Simulation summary

- Si-N bond scission by aqueous H3PO4 in Si(NH2)2F-NHSiH3 (a model cluster for Si3N4), microsolvated by 2 extra waters, 1 mol/L etchant, associative route: LC-ωPBE-D3(BJ)/SMD//B3LYP-D4 (remark: this method missed its lab check; in ωB97M-V/SMD it lies below a neighboring minimum, so is no barrier from that side) free energy of the H-transfer transition state TS4 relative to the isolated reactants at 25 °C -75.7 kJ/mol, Gibbs free energy of TS5 (H transfer) relative to the separated reactants at 25 °C -76.9 kJ/mol
- the aqueous cleavage of the Si-F bond of SiF3-F by NH3, 3 further explicit waters, etchant at 1 mol/L, associative path: r2SCAN-D4/SMD//B3LYP-D4 (remark: this method missed its lab check) Gibbs energy of the fourth transition state relative to the separated reactants (Si-F breaks and 3 H transfers, 25 °C) 6.1 kJ/mol, free energy of the product complex with respect to the isolated reactants at 25 °C -14.0 kJ/mol
- H3O⁺-assisted cleavage of the Si–N bond of Si(NH2)3-NHSiF3 (a Si3N4 model cluster) by HF in water, 3 extra explicit H2O, [preassociated etchant] = 1 M, associative mechanism: PBE0-D3(BJ)/SMD//B3LYP-D4 (remark: this method missed its lab check) Gibbs energy of the Si–F bond-forming transition state TS4 referenced to infinitely separated reactants at 25 °C -53.6 kJ/mol, ΔG for forming the fourth intermediate, an adduct, from the isolated reactants at 25 °C -156.9 kJ/mol, free energy of TS5 (2 H transfers) relative to isolated reactants at 25 °C -77.3 kJ/mol, G(fifth intermediate, adduct) − G(separated reactants) at 25 °C -87.9 kJ/mol, Gibbs free energy of TS6 (Si-N bond cleavage) relative to the separated reactants at 25 °C -81.9 kJ/mol, free energy of the product complex with respect to the isolated reactants at 25 °C -174.3 kJ/mol
- Si-N bond scission by aqueous H3PO4 in Si(NH2)3-NHSi(OH)3 (a model cluster for Si3N4), microsolvated by 3 extra waters, 1 mol/L etchant, associative route: ωB97M-V/C-PCM//B3LYP-D4 (remark: this method missed its lab check) free energy of the Si–N bond-breaking transition state TS4 relative to the isolated reactants at 25 °C -28.5 kJ/mol, free energy of the product complex with respect to the isolated reactants at 25 °C -43.5 kJ/mol
- reaction of H3O⁺(aq) with the SiO2 model cluster Si(OH)F2-OSiH3 that hydrolyzes the Si–O bond, microsolvated by 3 extra waters, 1 mol/L etchant, associative route: PBE0-D3(BJ)/SMD//B3LYP-D4 (remark: this method missed its lab check; probably too high, as the hydronium must stay beside the bond) TS4 free energy referenced to the infinitely separated reactants (Si–O bond rupture and H transfer, 25 °C) 71.0 kJ/mol, free energy of the product complex with respect to the isolated reactants at 25 °C 46.4 kJ/mol
- the aqueous cleavage of the Si-N bond of SiH2(NH2)-NHSiH3 (a cluster model of hydrogen-rich nitride or polysilazane) by water (helped by H3PO4), 3 further explicit waters, etchant at 1 mol/L, associative path: ωB97M-V/C-PCM//B3LYP-D4 (remark: this method missed its lab check; in ωB97M-V/SMD it lies below a neighboring minimum, so is no barrier from that side) free energy of the H-transfer transition state TS4 relative to the isolated reactants at 25 °C -28.7 kJ/mol
- Si–N bond-breaking reaction between HF2⁻ and a cluster mimicking silicon nitride (Si(NH2)2F-NHSiH3) under aqueous conditions, microsolvated by 2 extra waters, 1 mol/L etchant, associative route: LC-ωPBE-D3(BJ)/SMD//B3LYP-D4 (remark: this method missed its lab check; in ωB97M-V/SMD it lies below a neighboring minimum, so is no barrier from that side) free energy of the H-transfer transition state TS4 relative to the isolated reactants at 25 °C 12.9 kJ/mol
- reaction of H3O⁺(aq) with the SiCN model cluster Si(CH3)(NH2)2-NHSiH3 that hydrolyzes the Si–N bond, microsolvated by 3 extra waters, 1 mol/L etchant, associative route: r2SCAN-D4/SMD//B3LYP-D4 (remark: this method missed its lab check) free energy of the Si–N bond-breaking transition state TS4 relative to the isolated reactants at 25 °C -39.1 kJ/mol, free energy of the product complex with respect to the isolated reactants at 25 °C -108.7 kJ/mol
- aqueous Ge-O scission with HF2⁻ as the etching species (GeCl3-OGeH3 cluster for GeO2), microsolvated by 3 extra waters, 1 mol/L etchant, associative route: LC-ωPBE-D3(BJ)/SMD//B3LYP-D4 (remark: this method missed its lab check) free energy of the Ge–O bond-breaking transition state TS4 relative to the isolated reactants at 25 °C 31.3 kJ/mol, free energy of the product complex with respect to the isolated reactants at 25 °C -7.1 kJ/mol
- aqueous Si-Sn scission with OH⁻ as the etching species (SiF3-SnH3 cluster for SiGeSn), microsolvated by 3 extra waters, 1 mol/L etchant, associative route: r2SCAN-D4/SMD//B3LYP-D4 (remark: this method missed its lab check; in ωB97M-V/SMD it lies below a neighboring minimum, so is no barrier from that side) free energy of the H-transfer transition state TS4 relative to the isolated reactants at 25 °C -85.8 kJ/mol
- hydrolytic cleavage of the silicon–oxygen bond of the SiO2 model compound Si(OH)F2-OSi(OH)3 facilitated by aqueous H3PO4, microsolvated by 3 extra waters, 1 mol/L etchant, associative route: r2SCAN-D4/SMD//B3LYP-D4 (remark: this method missed its lab check) free energy of the Si–O bond-breaking transition state TS4 relative to the isolated reactants at 25 °C 45.5 kJ/mol, free energy of the product complex with respect to the isolated reactants at 25 °C 9.0 kJ/mol
- the aqueous cleavage of the Zr-O bond of Zr(OH)2F-OZr(OH)3 (a cluster model of ZrO2) by HF with H3O⁺, 3 further explicit waters, etchant at 1 mol/L, its parts already together, a path on which the metal first binds the new group: ωB97M-V/C-PCM//B3LYP-D4 (remark: this method missed its lab check; includes the metal's uptake of water; the metal may hold too few waters; forms with a further bridge, which can be much lower, were left out) free energy of the Zr–O bond-breaking transition state TS4 relative to the isolated reactants at 25 °C -151.5 kJ/mol, free energy of the product complex with respect to the isolated reactants at 25 °C -185.3 kJ/mol
- the aqueous cleavage of the Si-Si bond of Si(OH)F2-SiH3 (a cluster model of silicon) by HF2⁻, 3 further explicit waters, etchant at 1 mol/L, associative path: r2SCAN-D4/SMD//B3LYP-D4 (remark: this method missed its lab check; in ωB97M-V/SMD it lies below a neighboring minimum, so is no barrier from that side) free energy of the H-transfer transition state TS4 relative to the isolated reactants at 25 °C 13.8 kJ/mol, free energy of TS5 (2 H transfers) relative to isolated reactants at 25 °C 10.4 kJ/mol
- the aqueous cleavage of the Si-O bond of Si(NH2)2(OH)-OSiH3 (a cluster model of silicon oxynitride) by acid hydrolysis with H3O⁺, 3 further explicit waters, etchant at 1 mol/L, associative path: LC-ωPBE-D3(BJ)/SMD//B3LYP-D4 (remark: this method missed its lab check) Gibbs energy of the Si–O bond-forming transition state TS4 referenced to infinitely separated reactants at 25 °C -30.0 kJ/mol, ΔG for forming the fourth intermediate, an adduct, from the isolated reactants at 25 °C -45.6 kJ/mol, free energy of TS5 (3 H transfers) relative to isolated reactants at 25 °C -19.3 kJ/mol, G(fifth intermediate, adduct) − G(separated reactants) at 25 °C -23.8 kJ/mol, Gibbs free energy of TS6 (Si-O bond cleavage) relative to the separated reactants at 25 °C -14.1 kJ/mol, free energy of the product complex with respect to the isolated reactants at 25 °C -58.6 kJ/mol
- aqueous Si-O scission with H2F3⁻ as the etching species (Si(OH)3-OSiH3 cluster for SiO2), microsolvated by 3 extra waters, 1 mol/L etchant, associative route: LC-ωPBE-D3(BJ)/SMD//B3LYP-D4 (remark: this method missed its lab check; in ωB97M-V/SMD it lies below a neighboring minimum, so is no barrier from that side) free energy of the Si–O bond-breaking transition state TS4 relative to the isolated reactants at 25 °C 47.1 kJ/mol
- the aqueous cleavage of the Si-O bond of Si(OH)F2-OSiH3 (a cluster model of SiO2) by HF2⁻, 4 further explicit waters, etchant at 1 mol/L, associative path: ωB97M-V/SMD//B3LYP-D4 (remark: this method missed its lab check) free energy of the Si–O bond-breaking transition state TS4 relative to the isolated reactants at 25 °C 1.9 kJ/mol, free energy of the product complex with respect to the isolated reactants at 25 °C -19.1 kJ/mol
- NH3-assisted hydrolysis of the Si–N bond in the silicon nitride cluster model Si(NHSiH3)2(OH)-NHSiH3 in aqueous solution, microsolvated by 3 extra waters, 1 mol/L etchant, associative route: ωB97M-V/SMD//B3LYP-D4 (remark: this method missed its lab check; in ωB97M-V/SMD it lies below a neighboring minimum, so is no barrier from that side) free energy of the Si–N bond-breaking transition state TS4 relative to the isolated reactants at 25 °C 36.0 kJ/mol
- oxidation of the Ge–Si bond in the SiGe cluster model Ge(OH)2F-SiH3 by HO2⁻ in water, 3 additional explicit water molecules, 1 M etchant, stepwise oxidation: ωB97M-V/C-PCM//B3LYP-D4 (remark: this method missed its lab check) Gibbs energy of the fourth transition state relative to the separated reactants (Si-O forms and 2 H transfers, 25 °C) -39.2 kJ/mol, Gibbs energy of the fourth intermediate relative to the separated reactants (with the bond broken and nothing in its place, 25 °C) -72.1 kJ/mol, Gibbs energy of the fifth transition state relative to the separated reactants (Si-O breaks and H transfer, 25 °C) -71.3 kJ/mol, Gibbs energy of the fifth intermediate relative to the separated reactants (with the bond broken and nothing in its place, 25 °C) -113.7 kJ/mol, Gibbs energy of the sixth transition state relative to the separated reactants (Ge-O forms, O-O breaks and H transfer, 25 °C) -27.2 kJ/mol, free energy of the product complex with respect to the isolated reactants at 25 °C -503.7 kJ/mol
- aqueous Si-Sn scission with HF2⁻ as the etching species (SiF3-SnH3 cluster for SiGeSn), microsolvated by 3 extra waters, 1 mol/L etchant, associative route: PBE0-D3(BJ)/SMD//B3LYP-D4 (remark: this method missed its lab check) free energy of the H-transfer transition state TS4 relative to the isolated reactants at 25 °C -17.6 kJ/mol, free energy of the product complex with respect to the isolated reactants at 25 °C -109.0 kJ/mol
- the aqueous cleavage of the Si-N bond of Si(NH2)F2-N(SiH3)2 (a cluster model of silicon nitride) by F⁻, 3 further explicit waters, etchant at 1 mol/L, associative path: ωB97M-V/SMD//B3LYP-D4 (remark: this method missed its lab check) TS4 free energy referenced to the infinitely separated reactants (Si–N bond rupture and H transfer, 25 °C) 30.8 kJ/mol, free energy of the product complex with respect to the isolated reactants at 25 °C -32.3 kJ/mol
- aqueous Si–O cleavage in a borosilicate glass model (cluster SiF3-OB(OH)3⁻, etchant HF), microsolvated by 3 extra waters, 1 mol/L etchant, associative route: ωB97M-V/SMD//B3LYP-D4 (remark: this method missed its lab check; in ωB97M-V/SMD it lies below a neighboring minimum, so is no barrier from that side) free energy of the H-transfer transition state TS4 relative to the isolated reactants at 25 °C -22.1 kJ/mol
- the aqueous cleavage of the Ge-O bond of GeCl2(OH)-OGeH3 (a cluster model of GeO2) by water, 3 further explicit waters, in pure water, associative path: LC-ωPBE-D3(BJ)/SMD//B3LYP-D4 (remark: this method missed its lab check) free energy of the Ge–O bond-breaking transition state TS4 relative to the isolated reactants at 25 °C 33.6 kJ/mol, free energy of the product complex with respect to the isolated reactants at 25 °C 17.4 kJ/mol
- cleavage of the B–N bond by aqueous F⁻ in the B(OH)2-NHSiH3 cluster model of SiBN, microsolvated by 3 extra waters, 1 mol/L etchant, associative route: r2SCAN-D4/SMD//B3LYP-D4 (remark: this method missed its lab check) free energy of the B–N bond-breaking transition state TS4 relative to the isolated reactants at 25 °C 59.7 kJ/mol, free energy of the product complex with respect to the isolated reactants at 25 °C 8.2 kJ/mol
- the aqueous cleavage of the Si-N bond of SiF3-NHSiH3 (a cluster model of silicon nitride) by water (helped by H3PO4), 3 further explicit waters, etchant at 1 mol/L, associative path: ωB97M-V/SMD//B3LYP-D4 (remark: this method missed its lab check; in ωB97M-V/SMD it lies below a neighboring minimum, so is no barrier from that side) free energy of the H-transfer transition state TS4 relative to the isolated reactants at 25 °C -31.0 kJ/mol